Q: What does PET-OMat-S (machine-learned potential) give for LiCuClBr (Pm) (1 + 1 superlattice)?
A: The G_VRH is 9.35 GPa, the Hill Young's modulus EH is 25.59 GPa, the highest Gamma-point phonon wavenumber of the calculated cell is 360.9 cm-1, the νH is 0.368, the longitudinal wave speed cL in a polycrystal is 3.583 km s⁻¹ and the S-wave velocity of the polycrystalline material is 1.637 km s⁻¹.

Q: What does rSCAN give for RhCu (R3̄m, No. 166) (2 + 2 superlattice)?
A: The density of states N(E) averaged over approximately EF ± 0.4 eV is 0.925 states/eV per atom.

Task: estimate the LDA result for MoWSeSTe₂ (P3m1, No. 156) (1 + 1 superlattice).
Answer: harmonic average of the effective mass of holes over crystal directions 1.094 m_0

Q: What does PBEsol give for AlGa₂InAs₂P₂ (Pm, No. 6) (3 + 3 superlattice)?
A: The crystal density is 4.500 g/cm³, the average nearest-neighbour interatomic distance is 2.422 Å, the cell length a is 6.928 Å, the b is 4.006 Å, the cell length c is 19.67 Å and the β (conventional cell) is 90.06 °.

Q: What does PET-MAD-S 1.6+D3(BJ) (machine-learned potential) give for In₂PAs (P4̄m2, No. 115)?
A: The heat of formation is -0.4 eV atom⁻¹.

Q: What does PBE give for HfGeSi₄C₆ (P3m1, No. 156) (2 + 2 superlattice)?
A: The CBM effective mass is 0.93 m_0.

Q: What does PBE give for Ga₆P₅As (Cm, No. 8) (remark: doubtful)?
A: The CBM effective mass is 0.31 m_0.

Q: What does PBEsol give for RuCo4 (C2/m)?
A: The average nearest-neighbor distance around Ru (CN = 12) is 2.512 Å.

Q: What does PET-OMat-S (machine-learned potential) give for Ni₂SeTe (P6̄m2, No. 187)?
A: The cell volume per atom is 17 Å3/atom.

Task: estimate the PBE+D3(BJ) result for a two-dimensional structure of GaS (gallium(II) sulfide) (two layers, turned 180°, S over a hollow).
Answer: E_vac − E_VBM 6.0 eV

Q: What does HSE06 give for a two-dimensional structure of WS₂ (tungsten disulfide) (two layers, turned 180°, S over a hollow)?
A: The EA is 3.8 eV.

Task: estimate the PBEsol result for TaVC2 (Imm2).
Answer: heat of formation -0.2 eV atom⁻¹